body-centered tetragonal indium was studied in TASK (remark: not checked against measurements), where its Fermi surface area summed over both spins equals 41.2 Å⁻², its mean Fermi velocity equals 18.4 ×10⁵ m/s and its density of states at the Fermi level equals 0.373 states/(eV atom).
Within LAK, CsCl-type LiAg [Pm-3m, No. 221] (remark: not checked against measurements) is found to have a Fermi surface area summed over both spins of 32.1 Å⁻², a mean Fermi velocity of 11.9 ×10⁵ m/s and a density of states at the Fermi level of 0.282 states/(eV atom).
Within PBEsol, NbIr [P4/mmm] (remark: not checked against measurements; the lattice has imaginary phonons at 295 K in one or more functionals) is found to have a Fermi surface area summed over both spins of 53.6 Å⁻², a mean Fermi velocity of 7.36 ×10⁵ m/s and a density of states at the Fermi level of 0.783 states/(eV atom).
LuNi2Ge2 [I4/mmm] was studied in TASK (remark: not checked against measurements), where its Fermi surface area summed over both spins equals 28.4 Å⁻², its mean Fermi velocity equals 5.88 ×10⁵ m/s and its density of states at the Fermi level equals 0.564 states/(eV atom).
Within LAK, Ru2Al3 [I4/mmm, No. 139] (remark: not checked against measurements) is found to have a Fermi surface area summed over both spins of 17.9 Å⁻², a mean Fermi velocity of 6.74 ×10⁵ m/s and a density of states at the Fermi level of 0.229 states/(eV atom).
hcp calcium was studied in RPBE (remark: not checked against measurements), where its Fermi surface area summed over both spins equals 16.6 Å⁻², its mean Fermi velocity equals 4.73 ×10⁵ m/s and its density of states at the Fermi level equals 1.19 states/(eV atom).
Within RPBE, LiPt7 [Fm-3m, No. 225] (remark: not checked against measurements) is found to have a Fermi surface area summed over both spins of 55.9 Å⁻², a mean Fermi velocity of 4.86 ×10⁵ m/s and a density of states at the Fermi level of 1.31 states/(eV atom).
B2 PdBe was studied in LAK (remark: not checked against measurements; the lattice has imaginary phonons at 295 K in one or more functionals), where its Fermi surface area summed over both spins equals 38.2 Å⁻², its mean Fermi velocity equals 8.73 ×10⁵ m/s and its density of states at the Fermi level equals 0.515 states/(eV atom).
Li2AgIn [F-43m, No. 216] was studied in RPBE (remark: not checked against measurements), where its Fermi surface area summed over both spins equals 29.6 Å⁻², its mean Fermi velocity equals 10.4 ×10⁵ m/s and its density of states at the Fermi level equals 0.344 states/(eV atom).
Within r2SCAN, CuAl2-type AgIn2 (remark: not checked against measurements) is found to have a Fermi surface area summed over both spins of 31.9 Å⁻², a mean Fermi velocity of 13.1 ×10⁵ m/s and a density of states at the Fermi level of 0.367 states/(eV atom).
Within LAK, ZrCuGa [P63/mmc] (remark: not checked against measurements; the lattice has imaginary phonons at 295 K in one or more functionals) is found to have a Fermi surface area summed over both spins of 28.4 Å⁻², a mean Fermi velocity of 4.61 ×10⁵ m/s and a density of states at the Fermi level of 0.736 states/(eV atom).
Within r2SCAN, fluorite-type AuGa2 (remark: not checked against measurements) is found to have a Fermi surface area summed over both spins of 29.1 Å⁻², a mean Fermi velocity of 12.9 ×10⁵ m/s and a density of states at the Fermi level of 0.288 states/(eV atom).
Within TASK, LiCu2Si [Fm-3m, No. 225] (remark: not checked against measurements) is found to have a Fermi surface area summed over both spins of 33.2 Å⁻², a mean Fermi velocity of 11.7 ×10⁵ m/s and a density of states at the Fermi level of 0.207 states/(eV atom).
ditantalum nitride [P-3m1, No. 164] was studied in RPBE (remark: not checked against measurements), where its Fermi surface area summed over both spins equals 29.9 Å⁻², its mean Fermi velocity equals 7.49 ×10⁵ m/s and its density of states at the Fermi level equals 0.381 states/(eV atom).
Within LAK, CsCl-type ScAg (remark: not checked against measurements) is found to have a Fermi surface area summed over both spins of 32.1 Å⁻², a mean Fermi velocity of 6.08 ×10⁵ m/s and a density of states at the Fermi level of 0.670 states/(eV atom).
Within LAK, Ni3Si [Pm-3m] (remark: not checked against measurements) is found to have a Fermi surface area summed over both spins of 14.0 Å⁻², a mean Fermi velocity of 1.93 ×10⁵ m/s and a density of states at the Fermi level of 0.588 states/(eV atom).